- MnCN₂ (P-6m2): PBEsol maximum atom-resolved spin moment 3.981 μ_B
- Sr₄CuAuAs₂ (P4/mmm), P4/mmm atomic arrangement with 67% mixed pairs: SevenNet-l3i5 (machine-learned potential) energy relative to the P4/mmm ordering with 100% unlike pairs 26.81 meV atom⁻¹